Computed values

Zr3Pd4Ge2Si2 (space group #71)
functional: r2SCAN
electric field gradient Vzz at Pd: -1.81 ×10²¹ V/m²
ηQ(Pd): 0.87
size of the Pd NMR quadrupolar coupling CQ: 28.9 MHz
max. NQR freq. (Pd): 7.82 MHz
electric field gradient Vzz at Ge: 8.83 ×10²¹ V/m²
ηQ(Ge): 0.14

ScO (space group P63/mmc)
functional: r2SCAN
electric field gradient Vzz at Sc: 1.17 ×10²¹ V/m²
ηQ(Sc): 0.00
size of the Sc NMR quadrupolar coupling CQ: 6.24 MHz
max. NQR freq. (Sc): 1.34 MHz
electric field gradient Vzz at O: -2.84 ×10²¹ V/m²
ηQ(O): 0.00

Ir2AgB2 (space group #139)
functional: r2SCAN
electric field gradient Vzz at Ag: 4.29 ×10²¹ V/m²
ηQ(Ag): 0.00
electric field gradient Vzz at B: -1.44 ×10²¹ V/m²
ηQ(B): 0.00
size of the B NMR quadrupolar coupling CQ: 1.41 MHz
max. NQR freq. (B): 0.705 MHz

YCu2Zn2 (space group P4/nmm)
functional: r2SCAN
electric field gradient Vzz at Y: 4.28 ×10²¹ V/m²
ηQ(Y): 0.00